DFT results

| Crystal | Case | Functional | Remark | Reaction energy (from the separated reactants to the adsorbed products) [eV] |
|---|---|---|---|---|
| aminated m-HfO2(001) with 3.8 bridging NH2/nm² and 3.8 bridging OH/nm² | reaction MoO2Cl2 → MoO2Cl(H)* + Cl* (addition of the surface's O-H to its oxo ligand, with what it took from the surface in brackets, in which further bonds part too), 1.06 nm² cell | ωB97M-V//r2SCAN+rVV10 | not checked against measurements; other bonds change too; the slab has a lower form | -1.88 |
| bare TiN(100) surface | reaction MoCl5 → MoCl4* + Cl* at a full inhibitor layer of 1-octanethiol (bound by OctSH → C8H17S* + ½ H2; 5.6 per nm²), less one molecule per cell,, 1.78 nm² cell | rev-vdW-DF2//r2SCAN+rVV10 | not checked against measurements; other bonds change too; the inhibitors move aside, over an unknown barrier; the reference layer relaxed to a lower form | -1.15 |